First-principles data

Formula & Symmetry & Theory & Result \\
\hline
ZrNi₂B₂ & I4/mmm, No. 139 & r2SCAN & mean atoms-in-molecules (AIM) basin volume for Zr 11.6 Å³; mean atoms-in-molecules (AIM) basin volume for Ni 10.7 Å³; mean atoms-in-molecules (AIM) basin volume for B 9.2 Å³ \\
Na2CaBiH & P4/mmm & r2SCAN shifted to the HSE06 gap & ordinary refractive index at 589 nm 3.92; refractive index at 589 nm for light polarized along c 3.07 \\